| Compound | Space group | Method | Average distance d_avg from W to the 9 nearest atoms [Å] |
|---|---|---|---|
| TiW3Ge8 | No. 6 | PBEsol | 2.674 |